DFT-HSE06 predicts that Ni3Fe3Cu2 (space group Cmmm) has a net spin moment of 1.50 μ_B/atom.
DFT-PBEsol gives the (010) face of strontium iron niobium oxide (Sr2FeNbO6) (space group P2_1/c, no. 14) (5.6 Å film) (remark: not the ground state) a net spin moment of 0.50 μ_B/atom.
PBEsol+SOC gives SrCrF6 (space group R-3m) a net spin moment of 0.25 μ_B/atom.
vdW-DF-C09 gives the (010) face of zirconium manganese germanide (ZrMnGe) (space group Pnma, no. 62) (7.4 Å film) a net spin moment of 0.69 μ_B/atom.